Calculated properties

DFT-r2SCAN predicts that C migration by the interstitial mechanism in BN (hexagonal, charge -2) (remark: this method missed its lab check) has a migration barrier in the (0 0 1) plane of 0.95 eV. DFT-r2SCAN gives arsenic hopping between interstitial positions in zinc-blende indium phosphide [F-43m] (q=+1) (remark: The lowest form's or the saddle's largest moves, in the smaller cell and then in HSE06, add up to over 0.8 Å, so HSE06's value is less sure) a ΔEm for 3D migration of 0.69 eV. DFT-HSE06 predicts that germanium hopping between interstitial positions in β-silicon nitride [P6_3/m] (q=+2) has an E_mig along [0 0 1] of 0.01 eV. RPA+ on HSE06's orbitals predicts that hydrogen hopping between interstitial positions in rutile germanium dioxide (q=+1) (remark: this method missed its lab check) has a migration energy Em parallel to [0 0 1] of 0.78 eV. RPA+ on r2SCAN's orbitals predicts that tantalum hopping between interstitial positions in zinc-blende boron arsenide (q=0, unpaired electrons: 1) (remark: this method missed its lab check) has a ΔEm for three-dimensional migration of 3.15 eV. DFT-r2SCAN predicts that the cadmium–vacancy pair moving on the zinc sublattice in zinc-blende ZnTe (q=-2) (remark: this method missed its lab check) has a ΔEm for three-dimensional migration of 1.39 eV. DFT-HSE06 predicts that gallium hopping between interstitial positions in wurtzite aluminum nitride (q=+1) (remark: this method missed its lab check) has a migration barrier in the (0 0 1) plane of 0.33 eV. DFT-r2SCAN gives chromium hopping between interstitial positions in zinc-blende gallium antimonide [F-43m] (q=+1, unpaired electrons: 5) a ΔEm for 3D migration of 0.38 eV. DFT-HSE06 predicts that the zinc–vacancy pair moving on the aluminum sublattice in θ-alumina [C2/m] (q=-4) (remark: The guest and the vacancy have formal charges of one sign, so they may repel, and be kept together only by the definition) has an E_mig along [0 1 0] of 2.22 eV and an energy of the highest saddle point for an impurity jump of 1.76 eV. HSE06 on a learned potential's paths gives sulfur vacancy (Va(S)) diffusion in NbCrBa2S6 [C2/m] (ion charge: -2, path: the easiest) an E_mig of 0.71 eV. RPA+ on HSE06's orbitals gives indium vacancy (Va(In)) diffusion in bixbyite indium oxide (q=-3) (remark: not checked against measurements) an Em (shortest jump, 3.36 Å) of 2.29 eV. DFT-HSE06 predicts that nickel hopping between interstitial positions in rock-salt magnesium oxide [Fm-3m] (q=+2, unpaired electrons: 2) has a ΔEm for 3D migration of 0.29 eV. DFT-r2SCAN gives Zr migration by the interstitial mechanism in C [Fd-3m] (diamond-cubic, charge 0) (remark: r2SCAN's barrier changed by +0.37 eV from the smaller supercell to the larger, so it may not be converged in the cell's size) a ΔEm for 3D migration of 3.29 eV. DFT-r2SCAN gives lithium hopping between interstitial positions in orthorhombic disilicon dinitride oxide [Cmc2_1] (q=+1) an E_mig along [0 0 1] of 0.15 eV and an upper-bound migration barrier for 2D percolation within the (1 0 0) plane of 2.26 eV. RPA+ on HSE06's orbitals gives iron hopping between interstitial positions in zinc-blende aluminum arsenide (q=0, unpaired electrons: 2) a ΔEm for three-dimensional migration of 0.64 eV. DFT-r2SCAN gives zinc hopping between interstitial positions in zinc-blende gallium phosphide (q=+2) a ΔEm for three-dimensional migration of 0.63 eV.